Computed values

compound; space group; method; E_form [eV atom⁻¹]
rhombohedral Lu₂TeS; R3m, #160; r2SCAN; -1.7